MgZn₄SSe₄ (I4̄m2, #119) | PET-OMat-S (machine-learned potential) | volume per atom 24 Å³/atom
GdHgGa (P6₃/mmc, #194) | vdW-DF2 | total magnetic moment per atom 2.5 μB per atom
Sc3GaAl3P7 (R3m) | hybrid DFT (HSE06) | formation energy from the elements -0.8 eV/atom
VMnIrNi (Pmmm) | WC (remark: doubtful) | electronic density of states near the Fermi level (within about 0.2 eV) 0.791 states/eV per atom | mean Fermi velocity ⟨v_F⟩ 3.249 10⁵ m/s | spin polarisation near the Fermi level 2.66 % | maximum spin magnetic moment on a single atom 1.896 μB | magnetocrystalline anisotropy per atom (positive favours an easy axis over an easy plane) -0.338 meV/atom | magnetocrystalline anisotropy energy density (positive for an easy axis) -4.458 MJ/m³